Compound & Space group & Case & Functional & Remark & Result \\
\hline
In4GaAs2Sb3 & Cm & (010) surface, 8.9 Å film & hybrid DFT (HSE06) & - & electron affinity 3.6 eV \\
InGaSSe & R3m & two-dimensional (2D) nanosheet, 3 layers & HSE06@PBE & doubtful & ionization potential 5.3 eV \\
RuNiGaAl(110) surface & P4mm & 8.4 Å film & DFT (PBEsol) & - & calculated band gap 0.0 eV \\
Ti$_3$CrN$_4$ & P4/mmm & carbon incorporated on the nitrogen sublattice (next to 6 Ti), 1 in 16 & DFT (r2SCAN) & - & substitution energy 1.6 eV \\